When orthorhombic CaNiIn₄ (Cmcm) (r2SCAN structure, axes a < c < b) is calculated with r2SCAN + spin-orbit coupling, the ρ₀λ product along a (constant mean free path approximation) is 12.4 ×10⁻¹⁶ Ω m², the ρλ along the b axis at constant λ is 22.1 ×10⁻¹⁶ Ω m², the (ρ₀λ)_c, constant mean free path is 17.4 ×10⁻¹⁶ Ω m² and the product of bulk resistivity and electron mean free path ρ0λ (constant λ, conductivity averaged over directions) is 16.3 ×10⁻¹⁶ Ω m².